Calculated properties

Task: estimate the PET-MAD-S 1.6 (machine-learned potential) result for Hf5SiN8 (R-3m).
Answer: modulus of rigidity (Hill average) 94.22 GPa, Hill Young's modulus E_H 246.8 GPa, C11 399.4 GPa, C12 153.5 GPa, C13 127.3 GPa and C33 338.6 GPa

Task: estimate the WC result for CuPt-ordered GaAlAs2 (R3m).
Answer: calculated minimum direct energy gap 0.676 eV